Within HSE06, Ca1 Mg1 N3 P1 (space group Cm) (m/n superlattice, m = 2, n = 2) is found to have an energy at which optical absorption first reaches 10 per micrometre of 5.401 eV, a reflectance R at λ = 589 nm of 11.74 %, a real refractive index (589 nm) of 2.043, a 589 nm extinction coefficient of 0.000, a real refractive index (193 nm) of 2.537 and a 193 nm extinction coefficient of 0.589.

cubic BAs (space group F-43m) was studied in LDA, where its energy at which optical absorption first reaches 10 per micrometre equals 3.355 eV, its reflectance R at λ = 589 nm equals 30.07 %, its real refractive index (589 nm) equals 3.429, its 589 nm extinction coefficient equals 0.000, its real refractive index (193 nm) equals 2.291 and its 193 nm extinction coefficient equals 3.317. Experimentally, it has a refractive index of 3.04 (zincblende, at 908 nm).

Co2 Li1 Si1 (space group Fm-3m) was studied in r2SCAN, where its bulk modulus B_0 equals 192 GPa.

Within LDA, Bi1 Ca2 Cu2 Sb1 (space group P-4m2) (m/n superlattice, m = 2, n = 2) is found to have a DOS within ~0.4 eV of E_F of 0.072 states/eV per atom.